First-principles data

formula; case; functional; result
single Ga_Si defect in the first atomic layer of Ni/Si-terminated NiSi(111); cell edges b₀ < a₀ < c₀; rev-vdW-DF2; "h_Ga above the clean-surface top atomic plane 0.07 angstrom; off-site displacement of Ga 0.10 angstrom; shortest d(Ga–Ni) 2.38 angstrom; shortest d(Ga–Si) 2.60 angstrom; Ga Bader charge 0.33 e; max. host atom displacement 0.07 angstrom"
Ga in place of one Ru atom 2.2 Å below the Ru/Si-terminated CsCl-type RuSi(110) surface; -; rev-vdW-DF2; "h_Ga above the clean-surface top atomic plane -2.03 angstrom; off-site displacement of Ga 0.18 angstrom; shortest d(Ga–Ru) 2.59 angstrom; shortest d(Ga–Si) 2.62 angstrom; Ga Bader charge 0.38 e; max. host atom displacement 0.41 angstrom"
Ga in place of one Al atom 4.2 Å below the Al/Ni-terminated NiAl(110) surface; -; rev-vdW-DF2; "h_Ga above the clean-surface top atomic plane -4.17 angstrom; off-site displacement of Ga 0.00 angstrom; shortest d(Ga–Ni) 2.48 angstrom; shortest d(Ga–Al) 2.88 angstrom; Ga Bader charge 0.17 e; max. host atom displacement 0.01 angstrom"
one Ga atom filling a single Cu vacancy 1.0 Å beneath the Al-terminated (001) facet of CuAl2 (θ); -; rev-vdW-DF2; "h_Ga above the clean-surface top atomic plane -0.49 angstrom; off-site displacement of Ga 0.48 angstrom; shortest d(Ga–Al) 2.58 angstrom; shortest d(Ga–Cu) 2.79 angstrom; Ga Bader charge -1.31 e; max. host atom displacement 0.27 angstrom"
Ga in place of one Si atom in the top plane of the Si-terminated tetragonal MoSi2(112) surface; -; rev-vdW-DF2; "h_Ga above the clean-surface top atomic plane 0.17 angstrom; off-site displacement of Ga 0.22 angstrom; shortest d(Ga–Mo) 2.58 angstrom; shortest d(Ga–Si) 2.62 angstrom; Ga Bader charge 0.21 e; max. host atom displacement 0.06 angstrom"